Calculated properties

tetragonal AlInP2(100) [zincblende (110)] on a trigonal Sm2O2S(0001) substrate; r2SCAN+rVV10 with HSE06 band edges (remark: 4f levels left out); valence offset (film less substrate): 1.93 eV; conduction offset (film less substrate): 0.19 eV
O substituting for As at the NiAl(001)/GaAs(001) interface, 1.56×10¹⁴ per cm²; hybrid DFT (HSE06) (remark: an idealized interface; the same calculation in r2SCAN failed its lab check on Si and Ge); electron barrier: 0.80 eV; hole barrier: 0.55 eV